Calculated properties

InAl4As3Sb2 (space group Cm), (010) surface, 8.4 Å film by MS-B86bl -> theoretical bandgap 1.2 eV
YNiB4 (space group I4/mmm), C_B defect (3-fold site), 1-in-16 replacement by PET-OMat-S (machine-learned potential) -> ΔE_sub 0.7 eV
IrCoPbO6 (space group P-31m) by LDA -> average DOS within approximately ±0.4 eV of the Fermi level 0.696 states/eV per atom, spin polarization P close to the Fermi level -12.75 %, largest on-site spin moment 0.378 Bohr magnetons
ZrTaW4 (space group P63mc) by PET-OMat-S (machine-learned potential) -> heat of formation 0.0 eV per atom
Sc5N4 (space group R-3m), neutral V_Sc defect (site 3 of 3), simulation box of 36 atoms by r2SCAN+D3(BJ) -> average DOS within approximately ±0.4 eV of the Fermi level 0.170 states/eV per atom
InAl5As5Sb (space group Pm), Se_As defect (site 2 of 5), 1-in-20 replacement by PBEsol+D3(BJ) (remark: doubtful: it includes the strain energy of another functional's geometry) -> ΔE_sub 0.3 eV
MnVSb2O8 (space group Cmmm), (100) surface, 9.7 Å thin film by r²SCAN -> surface energy 1.1 J m⁻²
BaYPt2P2 (space group P-3m1), (11-20) surface, 8.2 Å thin film by WC -> vacuum work function 3.3 eV
Fe3PtPdNi3 (space group P4mm), Ag substituting for Pd, 1 in 4 by GGA-PBEsol -> ΔE_sub 1.0 eV
VRh3Ga2 (space group P4/mmm) by r²SCAN -> heat of formation -0.6 eV per atom
HfWZn4 (space group F-43m), neutral Hf-on-Zn antisite, 24-atom cell, from the pure elements by LAK (remark: doubtful: it includes the strain energy of another functional's geometry) -> formation enthalpy 1.6 eV
Zr3TaC2N2 (space group R-3m), neutral Ta vacancy, 32-atom cell, from the pure elements by PET-MAD-S 1.6 (machine-learned potential) -> formation enthalpy 6.1 eV
SrAg2Al2 (space group P4/nmm), (110) surface, 8.8 Å thin film by r2SCAN+SOC -> vacuum work function 3.7 eV
Sc4AsTe3Se (space group Cm) by PET-OMAD-S (machine-learned potential) -> heat of formation -1.3 eV per atom
Pd2Cd5In (space group P3m1) by r²SCAN -> heat of formation -0.3 eV per atom
Cd4S3Se (space group C2/m), (010) surface, 5.8 Å film by BEEF-vdW -> average DOS within approximately ±0.2 eV of the Fermi level 0.347 states/eV per atom
fluorite-type NiSi2 by GGA-PBEsol -> average DOS within approximately ±0.4 eV of the Fermi level 0.296 states/eV per atom
RaSb2O6 (space group P-31m), (11-20) surface, 8.0 Å thin film by HSEsol -> theoretical bandgap 3.9 eV
Ti4SiC2S (space group P-6m2), (11-20) surface, 4.6 Å thin film by HSE06 (remark: doubtful: it includes the strain energy of another functional's geometry) -> surface energy 2.4 J m⁻²
Sr2Pd3Au3Ga2 (space group C2/m) by r²SCAN (remark: doubtful) -> extinction coefficient κ (λ = 589 nm) 3.537
Ti2Ag (space group I4/mmm), Pd_Ag defect, 1-in-9 replacement by PET-OMat-S (machine-learned potential) -> ΔE_sub -0.9 eV
SrPd2In (space group R-3m), neutral Pd vacancy, 32-atom cell by r2SCAN+D3(BJ) -> average DOS within approximately ±0.4 eV of the Fermi level 0.456 states/eV per atom
TeAsCl (space group P63mc), atomically thin sheet, layer number N = 1 by PET-OMat-S+D3(BJ) (machine-learned potential) -> cleavage energy Ecl 0.4 J m⁻²
RuNiSi (space group Pnma) by GGA-PBEsol -> mean atomic volume 12 Å³ per atom